Calculated properties

With r²SCAN molecular dynamics, we obtain for the recoil ejection of MgF2 from the surface of clean MgO(100) after replacing O with 2 F at 0.7 nm⁻² (one trajectory at a recoil energy of 11.7 eV, collective outward-normal kick to MgF2 including bridging ligands, 4 Mg-O and 5 F-Mg surface bonds, Mg 1.41 Å below the highest atom, 1.41 nm² cell, 0 K) a perpendicular kinetic energy E_⊥ of MgF2 at 8.86 fs of 10.56 eV, a perpendicular kinetic energy E_⊥ of MgF2 at 18.44 fs of 8.43 eV, a perpendicular kinetic energy E_⊥ of MgF2 at 28.82 fs of 6.16 eV, a perpendicular kinetic energy E_⊥ of MgF2 at 41.1 fs of 4.06 eV, a perpendicular kinetic energy E_⊥ of MgF2 at 57.71 fs of 2.26 eV and a perpendicular kinetic energy E_⊥ of MgF2 at 78.86 fs of 1.17 eV.